First-principles data

| compound | system | method | remark | energy of adsorption on the initially bare film, per HCl (negative when energetically favoured) [eV] |
|---|---|---|---|---|
| freestanding Hf0.5Zr0.5O2 membrane with (011) faces and 8 cation layers, derived from the polar oIII polymorph (Pca2_1) | polar c axis, layer-by-layer Hf/Zr ordering, 1 adsorbed HCl per face per 37 Å² surface unit cell | one-shot HSE06 on r²SCAN+rVV10 orbitals and geometries | not checked against measurements; includes the effect of the field from its faces' net charge; it may have no barrier to the lower form; rough, as the bare film leaves this phase; only metastable | -1.130 |